DFT results

Calculations on the reaction RuO4 → RuO3* + O* at a full inhibitor layer of butyltrihydroxysilane (bound by Si(nBu)(OH)3 → SiC4H11O3* + ½ H2; 5.6 per nm²) on clean TiN(100) (1.78 nm² surface unit cell) with r²SCAN+rVV10 (remark: not checked against measurements; from a constrained structure, not a true saddle) yield an E<sub>TS</sub> relative to the separated reactants of 2.35 eV, a barrier height measured from the adsorbed state of 2.98 eV and a ΔE<sub>TS</sub> = E<sub>TS</sub>(with inhibitor) − E<sub>TS</sub>(without inhibitor), best site on each surface of 9.33 eV.
With rev-vdW-DF2//r²SCAN+rVV10, we obtain for the reaction Ru(tmm)(CO)3 → Ru(tmm)(CO)2* + CO* (Ru(tmm)(CO)3 = tricarbonyl(trimethylenemethane)ruthenium) at a full inhibitor layer of butyl(dimethylamino)dimethylsilane (bound by SiMe2(nBu)(NMe2) → SiC8H20N* + ½ H2; 1.3 per nm²), less one molecule per cell, on clean Cu(111) surface (1.48 nm² surface unit cell) (remark: not checked against measurements) an E<sub>TS</sub> relative to the separated reactants of -0.10 eV, a barrier height measured from the adsorbed state of 0.48 eV, a ΔE<sub>TS</sub> = E<sub>TS</sub>(with inhibitor) − E<sub>TS</sub>(without inhibitor), best site on each surface of -0.05 eV and a ΔE<sub>r</sub> for forming the adsorbed products from the non-interacting reactants of -1.05 eV.
Calculations on the reaction [C4H9S]* + WCl5 → Cl* + [C4H9S]WCl4 at a full inhibitor layer of butanethiol (bound by BuSH → C4H9S* + ½ H2; 6.1 per nm²) on clean W(110) surface (A = 1.48 nm², P = 10 Pa) with transition-state theory on r²SCAN+rVV10 (remark: not checked against measurements; a higher saddle may lie on the way; an inhibitor lifts off the surface, over an unknown barrier; from a constrained structure, not a true saddle; includes a rearrangement of the surface; the adsorbed precursor is ionized, so this holds only at about one per cell; the top may be a constrained point on the way into the layer; with estimated vibrations) yield an Arrhenius parameter E<sub>a</sub> for the rate constant from the adsorbed state at 400 °C of 2.57 eV, a log10(ν / s⁻¹) of the reaction out of the adsorbed state at 400 °C of 12.6 and a base-10 logarithm of the unimolecular rate constant from the adsorbed state in s⁻¹ at 400 °C of -6.6.
Calculations on the reaction [C2H5O]* + Ru(EtCp)(dmpd) → dmpd* + [C2H5O]Ru(EtCp) (Ru(EtCp)(dmpd) = (2,4-dimethylpentadienyl)(ethylcyclopentadienyl)ruthenium) at a full inhibitor layer of ethanol (bound by EtOH → C2H5O* + ½ H2; 5.7 per nm²), less one molecule per cell, on clean Ru(0001) surface (1.57 nm² surface unit cell) with rev-vdW-DF2//r²SCAN+rVV10 (remark: not checked against measurements; from a constrained structure, not a true saddle) yield an E<sub>TS</sub> relative to the separated reactants of 3.04 eV and a barrier height measured from the adsorbed state of 3.57 eV.
With transition-state theory on rev-vdW-DF2//r²SCAN+rVV10, we obtain for the reaction O-H* + Ir(acac)3 → O-Ir(acac)2* + Hacac (Ir(acac)3 = tris(acetylacetonato)iridium) at a full inhibitor layer of (dimethylamino)trimethylsilane (bound by SiMe3(NMe2) + H* → SiC3H9* + C2H7N; 2.8 per nm²), less one molecule per cell, on OH-terminated amorphous SiO<sub>2</sub> (4.1 OH nm⁻²) (A = 1.45 nm², P = 10 Pa) (remark: not checked against measurements; from a constrained structure, not a true saddle; one patch of a glass that a learned potential made; the slab has a lower form; the top may be a constrained point on the way into the layer; with estimated vibrations) an Arrhenius parameter E<sub>a</sub> for the rate constant from the adsorbed state at 250 °C of 1.65 eV, a base-10 logarithm of the unimolecular rate constant from the adsorbed state in s⁻¹ at 250 °C of -5.4, a log10 of the reverse rate constant in s⁻¹ at 250 °C of 10.3 and a base-10 logarithm of the reactive sticking coefficient, 250 °C of -18.8.
With transition-state theory on rev-vdW-DF2//r²SCAN+rVV10, we obtain for the reaction RuCp2 → Ru(C5H5)* + C5H5* (RuCp2 = bis(cyclopentadienyl)ruthenium) on monoclinic HfO<sub>2</sub>(-111) hydroxylated to 2.3 OH/nm² at terminal sites and 2.3 OH/nm² at bridging sites (A = 1.31 nm², P = 10 Pa) (remark: this method missed its lab check on sticking probabilities; the adsorbed and transition states count from slightly different forms of the surface; the product can fall back, so it assumes a further step that takes 1 s; with estimated vibrations) a log10 of the net turnover frequency in s⁻¹ at 150 °C, neglecting competing reactions of -24.7, a log10 of the net turnover frequency in s⁻¹ at 250 °C, neglecting competing reactions of -22.5, a log10 of the net turnover frequency in s⁻¹ at 350 °C, neglecting competing reactions of -20.9 and a log10 of the net turnover frequency in s⁻¹ at 450 °C, neglecting competing reactions of -19.8.